crystal & symmetry & system & method & remark & result \\
\hline
substrate-free Hf$_{0.5}$Zr$_{0.5}$O$_2$ film with a thickness of 8 cation layers, cut parallel to the (110) plane of the polar Pca21 crystal & - & polar axis c, Hf and Zr in alternate planes, with 1 × (O replaced by 2 Cl) on each face per 37 Å² cell & one-shot HSE06 on r2SCAN+rVV10 orbitals and geometries & this method missed its lab check; the k-mesh can miss a band edge & ionisation energy (from the bulk band edge, mean of both faces) 9.63 eV \\
SiO$_2$ on (001)-oriented Si with 1.5% compressive biaxial strain applied & - & mean line of the regular Si atoms inside the amorphous SiO2 in a stack & PBEsol ΔSCF on HSE06 geometries & one small model of the interface; the frozen core made Si's shifts 12% too large in test molecules; includes this model's interface dipole & core-level Si 2p binding-energy shift (relative to the mean line inside the Si) 3.92 eV \\
rutile TiO$_2$ & P4$_2$/mnm, tetragonal & H$_{\mathrm{i}}$–H$_{\mathrm{i}}$, charge +1, spin 1/2, about C1 symmetry, nucleus: O with 3 Ti at 1.87 to 2.03 Å, 2.03 Å from the atom with the most spin & r2SCAN on HSE06 geometries & this charge is never the stable one; the sign means little, as η is near 1 & quadrupole coupling eQVzz/h of ¹⁷O 1.21 MHz \\
aqueous [MoO(NH2OH)(OH)3] & - & distorted square pyramidal, doublet, ligand bound by 1 O on N, protonated at amine N; ligand, in any protonation state: hydroxylamine & B3LYP-D4/C-PCM with no outer waters & - & bond length from Mo to the ligand's O on N 2.054 Å; bond length from Mo to oxo 1.697 Å; shortest bond length from Mo to hydroxide 1.953 Å; longest bond length from Mo to hydroxide 1.970 Å \\
isolated Al⁰–Se⁰ atom pair & - & lowest electronic state found, relative to the separate atoms & scalar-relativistic MP2 & not checked against measurements & interaction energy (1.2 Å apart) 33.09 eV; interaction energy (1.3 Å apart) 21.19 eV; interaction energy (1.4 Å apart) 12.67 eV; interaction energy (1.5 Å apart) 6.651 eV; interaction energy (1.6 Å apart) 2.513 eV; interaction energy (1.8 Å apart) -1.993 eV \\
gas-phase DEA reaction GeH$_3$I + e⁻ → GeH$_3$ + I⁻ & - & - & PBE0-D3(BJ)//ωB97X-D3(BJ) & not checked against measurements & thermochemical threshold energy at 0 K -0.11 eV \\
bare (110) face of RuAl & - & C atom (in CO; bonded to O, and to 2 Ru and Al of the surface) of reacted Mo(CO)6 (split into C5MoO5 (on Al and Ru) and CO (on Al and Ru)), coverage 1.00 per nm² & r2SCAN on r2SCAN+rVV10 geometries & other products may be lower & Bader charge of C (ground state) 0.53 e; Bader charge of C (with the core hole, counting its charge) -0.12 e; adsorbate's gain of Bader electrons with the core hole (which overstates the charge transfer) 1.11 \\
amorphous GaZnO_x (Ga/Zn = 5/1) & - & Zn atom (neighbours O at 1.89, 1.90 and 1.92 Å; H at 1.64 and 1.96 Å; nearest metal Zn at 2.90 Å; 1.64 Å from the defect) at an O vacancy holding two H (charge +1; as two H on metals; the missing O was bonded to 2 Ga and 2 Zn; nearest metals Ga at 2.0 Å, Zn at 2.0 Å, Zn at 2.3 Å, Ga at 2.4 Å and Ga at 3.3 Å) & HSE06 on r2SCAN geometries & a learned potential made the glass; this form is never the stable one in HSE06 & net s spin on the atom (in its PAW sphere) -0.016 electrons; net p spin on the atom (in its PAW sphere) 0.007 electrons; net d spin on the atom (in its PAW sphere) 0.105 electrons \\
Pca2_1 Hf$_{0.5}$Zr$_{0.5}$O$_2$:(La,Al) with 6.25% La and 6.25% Al on the cation sublattice and 3.12% charge-compensating V_O on the O sublattice & - & stress-free, one quasi-random Hf14Zr14La2Al2O62 cell, lowest unconstrained path found for polarization reversal in 32 formula units & DFT-LDA & not checked against measurements; the polar phase is strongly distorted; the path passes a structure below both polar states & switching barrier 10.8 meV per formula unit \\
substitutional N on the O site near the a-SiO$_2$/a-InGaZnO$_4$ interface, model 2 & - & 6.4 Å into the amorphous InGaZnO4 from interface 1 & r2SCAN meta-GGA & one site in one model; shallow levels aren't counted; includes a wider rearrangement of the stack & stable charge with the Fermi level at the VBM of amorphous InGaZnO4 4 e; stable charge with the Fermi level at the CBM of amorphous InGaZnO4 -1 e \\
Hf$_{0.5}$Zr$_{0.5}$O$_2$:La (Pca2₁, 6.25% cation-site substitution, 1.56% of O sites vacant for charge balance) & - & (001) film at -1% biaxial strain, one quasi-random Hf15Zr15La2O63 cell, single domain, axis 1 the long one and 3 along the polarization as counted from fluorite & r2SCAN meta-GGA & not checked against measurements & piezoelectric constant e33 -1.08 C/m²; piezoelectric constant e31 -1.38 C/m²; piezoelectric constant e32 -1.69 C/m²; piezoelectric constant e15 -0.23 C/m²; piezoelectric constant e24 0.69 C/m² \\
α-cristobalite SiO$_2$(101) with 4.9 Q3 silanols (single Si-OH) per nm² & - & reaction O-SiMe2(NMe2)* + OH → O-SiMe2(OH)* + NMe2 (ligand's substitution by a radical; following O-H* + SiMe2(NMe2)2 → O-SiMe2(NMe2)* + HNMe2; the grafted Si is bonded to one O of the surface), 1.63 nm² cell & RPBE//r2SCAN+rVV10 & not checked against measurements & reaction energy (from the separated reactants to the separated products) -1.91 eV \\
gas-phase reaction V(OtBu)4 → V(OtBu)3 + OtBu & - & - & r2SCAN-D4//PBE0-D3(BJ) & not checked against measurements & bond dissociation enthalpy at 298 K 373.6 kJ/mol \\
zinc blende Si$_{0.5}$Ge$_{0.5}$ & - & P$_{\mathrm{Si}}$–B$_{\mathrm{Ge}}$, an ordered alloy, charge 0, atom: Ge with 3 Si at 2.41 to 2.43 Å and 1 P at 2.43 Å, 2.4 Å from the defect & PBEsol ΔSCF on r2SCAN geometries & such values missed their lab check; one k-point can split like atoms by about 0.3 eV & core-level Ge 2p binding-energy shift (relative to the perfect crystal) 0.36 eV \\
freestanding ZrO$_2$ membrane with (110) faces and 6 cation layers, derived from the tetragonal P42/nmc polymorph & - & indexed on a 3.6 × 3.6 × 5.2 Å cell, in-plane lattice relaxed, with areas as cut, bare & r2SCAN+rVV10 & not checked against measurements & mean cation Bader charge in cation layer 1 (counted from the surface, mean of both faces) 2.60 e; mean cation Bader charge in cation layer 2 (counted from the surface, mean of both faces) 2.68 e; mean cation Bader charge in cation layer 3 (counted from the surface, mean of both faces) 2.68 e \\
tetragonal Al$_3$V intermetallic & I4/mmm, tetragonal & Al lattice sites left vacant at random, D022 structure, 6.2 per 100 lattice sites, or 8% of the Al sites, begun with parallel moments & LDA on PBEsol geometries & a cell changed shape, which a film might not allow & mean size of an atom's magnetic moment 0.02 μB; largest size of an atom's magnetic moment 1.18 μB \\